Formula & Space group & Method & Remark & Magnetic moment [μB per atom] \\
\hline
Ag$_{2}$In$_{2}$Se$_{3}$S & C2, #5 & r2SCAN & - & 0.00 \\
HfTi3C4 & Pm-3m & PBEsol & - & 0.00 \\
CuFeO(PO4) & Pnma & r2SCAN+U & - & 0.00 \\
Be$_{8}$GeSi$_{7}$As$_{4}$P$_{12}$ & P1, #1 & HSE06 & - & 0.00 \\
PrSc$_{11}$Al$_{12}$N$_{24}$ & Pm, #6 & HSE06 & 4f moments left out & 0.00 \\
Ti$_{3}$C$_{2}$Sb & P6$_{3}$/mmc, #194 & r2SCAN & - & 0.00 \\
Au$_{2}$Sb$_{3}$ & R$\bar{3}$m, #166 & r2SCAN+D4 & - & 0.00 \\
CsAs$_{3}$O$_{8}$ & C2/c, #15 & r2SCAN+rVV10 & - & 0.00 \\
Li$_{23}$CuMn$_{4}$Cl$_{32}$ & C2/m, #12 & r2SCAN+U & the magnetic order is undecided & 0.00 \\
orthorhombic cadmium tin nitride & - & r2SCAN & - & 0.00 \\
Zr$_{23}$RuN$_{12}$ & Pmm2, #25 & r2SCAN & - & 0.00 \\
beta-nickel diarsenate & C2/m, #12 & r2SCAN & - & 0.00 \\
La$_{17}$TiSn$_{6}$O$_{36}$ & P1, #1 & r2SCAN & the magnetic order is undecided & 0.02 \\
LaPd$_{3}$O$_{4}$ & Pm$\bar{3}$n, #223 & r2SCAN & - & 0.00 \\
NbMnIr & Imma, #74 & r2SCAN & - & 0.00 \\
MgZr$_{3}$N & Pm$\bar{3}$m, #221 & r2SCAN & - & 0.00 \\
gamma-In2Se3 & P61 & r2SCAN & - & 0.00 \\
BaAu & Pnma, #62 & r2SCAN & - & 0.00 \\
HoFe3Ge2 & P6_3/mmc, hexagonal & r2SCAN & 4f moments left out; the magnetic order is undecided & 0.00 \\
copper dioxide & P4$_{2}$/mnm, #136 & r2SCAN & - & 0.00 \\
SrCa$_{3}$Sn$_{4}$O$_{12}$ & Pm, #6 & r2SCAN & - & 0.00 \\
alpha″-tricadmium diarsenide & - & r2SCAN+rVV10 & - & 0.00 \\
magnesium indium telluride & R$\bar{3}$m, #166 & r2SCAN+rVV10 & - & 0.00 \\
U$_{3}$Ni$_{4}$Si$_{4}$ & Immm, #71 & r2SCAN & - & 0.00 \\
Li$_{3}$Mn$_{4}$Fe$_{2}$O$_{12}$ & P$\bar{1}$, #2 & r2SCAN & - & 0.14 \\
Bi$_{6}$VO$_{12}$ & R$\bar{3}$, #148 & r2SCAN+rVV10 & - & 0.00 \\
Zr$_{5}$BN$_{4}$ & R$\bar{3}$m, #166 & r2SCAN & - & 0.00 \\
RhCu2Zn5 & P4/mmm & r2SCAN+rVV10 & - & 0.00 \\
Zr$_{3}$N & R$\bar{3}$c, #167 & r2SCAN & - & 0.00 \\
MnAl$_{3}$ & P$\bar{1}$, #2 & r2SCAN & - & 0.00 \\
TiSn$_{2}$O$_{6}$ & Cmmm, #65 & r2SCAN & - & 0.00 \\
Pd$_{5}$Au$_{2}$Ga & I4/mmm, #139 & r2SCAN & the magnetic order is undecided & 0.05 \\